First-principles data

Within HSE06, Ti substituting for Si (TiSi) in O4SiZr (#141) (remark: less sure for a partly filled d or f shell; a charge may not be stable; the carriers may be the host's own; the host's gap may be too narrow; this method missed its lab check) is found to have a transition level above valence band (+2/0) of 0.15 eV and a transition level below conduction band (+2/0) of 6.31 eV.